DFT results

a (001)-oriented Hf3Sn surface (P4_2/n) was studied in r2SCAN+rVV10, where its WF equals 4.28 eV.

Within r2SCAN+rVV10, Rb3Sc2Cl9 (R-3c) is found to have an elongation of the Wulff polyhedron of 1, a flatness of the Wulff construction of 1.1, a proportion of the equilibrium particle surface occupied by the dominant facet type of 57 %, a weighted surface energy of the Wulff shape of 0.19 J/m², a formation energy of a 5 nm nanoparticle of -2.446 eV atom⁻¹ and a Wulff shape sphericity Ψ of 0.91.